Calculated properties

| Formula | System | Functional | Remark | two-body interaction energy at 1 Å separation [eV] | two-body interaction energy at 1.1 Å separation [eV] |
|---|---|---|---|---|---|
| isolated neutral Hf–Tl atom pair | state: lowest found, energy reference: free atoms | scalar-relativistic ωB97M-V | not checked against measurements | 326.7 | 208.3 |